Computed values

[r2SCAN] HfSi6CGe6 [Cm]: ⟨d_NN⟩ (Hf site, 4-fold coordination) = 2.631 Å
[r2SCAN] HfGeSi4N8 [Pm, No. 6]: ⟨d_NN⟩ (Hf site, 4-fold coordination) = 1.976 Å
[PBEsol] WHf2O6 [C2]: ⟨d_NN⟩ (Hf site, 4-fold coordination) = 1.942 Å